Calculated properties

[ωB97X-D3(BJ)] gas-phase abstraction Ru(EtCp)(dmpd) + CH3 → Ru(cyclo[C(CH2CH2)CHCHCHCH])(dmpd) + CH4, dmpd: 2,4-dimethylpentadienyl: first product's Hirshfeld charge on ruthenium = 0.38 e, d(C–H) of the new bond in the second product = 1.10 angstrom, C–H Mayer bond order in the second product (new bond) = 1.00, Hirshfeld charge on C in the second product = -0.17 e
[ωB97X-D3(BJ)] gaseous Sb(SiMe3)3, name: tris(trimethylsilyl)antimony: central atom–ligand distance d(Sb–Si) = 2.523 angstrom, angle subtended at Sb by two Si atoms = 98 °
[r2SCAN ΔSCF on r2SCAN+rVV10 geometries] bare Cu(111) surface, Al atom (bonded to 3 C, and to 3 Cu of the surface) of intact adsorbed AlEt3, coverage 1.14 per nm² (remark: its lab check passed, but had no case like this; its calibration, in a metal, may not carry over): aluminum 2p3/2 electron binding energy below the Fermi level after calibration against a single experimental peak = 72.25 eV
[HSE06 on r2SCAN geometries] amorphous phase of In-Ga-Zn-O with 2:1:2 cation stoichiometry, Zn atom (bonded to 4 O at 1.92 to 2.03 Å), defect-free, quenched sample 1 (remark: such values missed their lab check; a learned potential made the glass): ⁶⁷Zn quadrupolar coupling constant C_Q = -20.7 MHz
[rev-vdW-DF2//r2SCAN+rVV10] otherwise clean GaN(10-10) at ε∥ = −3.0%, reaction H* + H* → H2(g) (recombinative desorption) at two bonded surface atoms (Ga-H and N-H), 1.24 nm² cell (remark: r2SCAN+rVV10 missed its lab check on barriers): activation energy = 2.49 eV, Ea,rev (from adsorbed products) = 0.80 eV
[LAK on r2SCAN geometries] amorphous phase of In-Ga-Zn-O with 1:1:4 cation stoichiometry, Zn atom (bonded to 4 O at 1.91 to 2.00 Å), defect-free, quenched sample 1 (remark: such values missed their lab check; a learned potential made the glass): ⁶⁷Zn quadrupolar coupling constant C_Q = -14.1 MHz
[r2SCAN] diamond cubic Si (space group Fd-3m), Pt on Si's site next to interstitial H, net spin 0 μB at charge +1 and 1 μB at charge 0 (remark: this method missed its lab check): (+1/0) CTL above the VBM = 0.16 eV, (+1/0) CTL below the CBM = 0.61 eV
[ωB97M-V//r2SCAN+rVV10] amorphous InGaZnO4 with 6.9 OH per nm², etch step HCl(g) → Cl (on 1 Ga) + H (on 1 O) (HCl splitting its H-Cl bond, starting over Zn and O), 1.16 nm² cell (remark: not checked against measurements; one patch of a glass that a learned potential made; other bonds change too; the surface is metastable, as it has a lower form): reaction energy of the same dissociation from separated reactants to the lowest-energy product found (bonding may differ from the equation) = -1.73 eV
[r2SCAN+rVV10] low-cristobalite SiO2(101) (single-silanol coverage: 4.9 nm⁻²), band of the O-H stretch of OH bonded to Hf (one mode per cell) at the reacting site after the step Hf-O-H* + HfCl4 → Hf-O-HfCl3* + HCl (earlier: HfCl4 binds at O-H and loses Cl as HCl, then H2O replaces the grafted group's Cl with OH, releasing HCl (three times)), 1.6 nm² cell (remark: the product may have lower forms): mean bond length ⟨r⟩ of the stretching bonds = 0.958 angstrom, Cartesian IFC between the bonded atoms in the bond direction = 51.3 eV/Å²
[HSE06-D3(BJ)//r2SCAN+rVV10] clean (-111) facet of m-HfO2, etch step ClF3(g) → ClF (on 1 O) + 2 F (each on 1 Hf) (ClF3 breaking its Cl-F bond), 1.31 nm² cell (remark: not checked against measurements): pre-reaction adsorption energy, negative for a bound state = -0.96 eV, energy of the product relative to the separated reactants = -3.82 eV
[r2SCAN-D4/SMD//B3LYP-D4 with 12 explicit outer waters] the aqueous equilibrium [TeO(OH)5]⁻ + H4SiO4 ⇌ [TeO(H3SiO4)(OH)4]⁻ + H2O, ligand, in any protonation state: silicate (remark: not checked against measurements, and ωB97M-V/SMD's mean absolute error on binding constants is 1.8 log units): decimal logarithm of the equilibrium constant K at 25 °C = -3.8
[vdW-DF2] SiMeCl3 adsorbed on bare NiSi(010), in the setting Pnma, whose b is the shortest axis, coverage 0.89 per nm², reacted: split into SiCH3Cl2 (on Ni and Si) and Cl (on Si), 1 Si-Cl bond opened (remark: not checked against measurements; the thin slab distorts; the surface is metastable, as it has a lower form; other products may be lower): reactive adsorption energy from the gas (negative if exothermic) = -1.16 eV
[scalar-relativistic PBE0] H + Pt system (two neutral atoms in free space), lowest electronic state found, relative to the separate atoms (remark: not checked against measurements; lacks spin-orbit coupling, which matters here): V(r = 1 Å) = 4.275 eV, V(r = 1.1 Å) = 0.602 eV, V(r = 1.2 Å) = -1.531 eV, V(r = 1.3 Å) = -2.700 eV
[PBEsol] Pt2B (space group P63/mmc), r2SCAN structure (remark: the lattice has imaginary phonons at 295 K in one or more functionals): average Fermi velocity = 5.81 ×10⁵ m/s
[r2SCAN+rVV10//rev-vdW-DF2] the reaction SiH2Cl2* → SiHCl2* + H* on Si-terminated C54-TiSi2(111) precovered with 8.8 Br per nm², 1.36 nm² cell (remark: the same calculation in rev-vdW-DF2 missed its lab check on clean surfaces' barriers; the surface itself rearranges; the layer rearranges into a higher form than its reference, and a lower one may exist; an adsorbed state may be short-lived; the layer has a lower arrangement that the search missed; counts from the reactant's rearranged layer; the top may be too high, as its layer is in a higher form than the reactant's; the search may have missed a lower arrangement of the layer; may include a further rebuilding of the surface; the layer is metastable): Ea of the reverse step, with the products adsorbed apart as the reference = 1.56 eV
[RPBE on rescaled r2SCAN geometries] Mo (space group Im-3m, no. 229), freestanding NW (wire axis ∥ [110], D = 1.04 nm), 24 atoms per repeat, 300 K, current along the wire (remark: not checked against measurements): ballistic conductance G with a rigid -0.2 eV shift of the Fermi level = 8.59 G₀, ballistic conductance G with a rigid -0.1 eV shift of the Fermi level = 9.42 G₀, ballistic conductance G with a rigid +0.1 eV shift of the Fermi level = 7.71 G₀, ballistic conductance G with a rigid +0.2 eV shift of the Fermi level = 7.43 G₀